Computed values

Formula & Symmetry & Case & Functional & Calculated bandgap energy [eV] & experimental value \\
\hline
HfNbAs & P4/nmm & - & HSE06 & 0.00 & - \\
CdSn2Se2Te & P3m1 & biaxial ε∥ = -3%, (0001) plane & HISS+SOC & 0.00 & - \\
Ag2SiTe3 & Cm & - & PBEsol & 0.00 & - \\
Mg2HfO4 & Pbam & - & HSE06 & 5.98 & - \\
SrHfO3 & R-3c & - & TPSS & 4.22 & SrHfO3 (cubic perovskite, Pm-3m): band gap = 6.1 eV \\
Ta2CrFe & Fm-3m & biaxial ε∥ = +1%, (001) plane & HSE06 & 0.00 & - \\
TiVC & Cmmm & - & LDA & 0.00 & - \\
Ba2NaAuO4 & P4/mmm & - & HSE06 & 3.06 & - \\
In7N3As3Sb & Imm2 & -2.4% uniaxial strain along [001] & HSEsol & 0.00 & - \\
ScAgTe2 & P-42_1m & - & evGW@r2SCAN & 1.61 & - \\
Mo2Si & P-62m & - & HSE06 & 0.00 & - \\
B5P2As2Sb & R3m & - & PBE0 & 1.72 & - \\
RbIrS2 & R3m & - & r2SCAN0 & 3.31 & - \\
Y2IrCuC & P4/mmm & lattice parameters set to Y2IrAuC values & r²SCAN & 0.00 & - \\
SrZrBi2O8 & C2/m & - & HSE06 & 1.69 & - \\
Rb2PdAsP & P2_1/m & (001) in-plane biaxial strain of +2.4%, no out-of-plane cell relaxation & HSE06 & 1.68 & - \\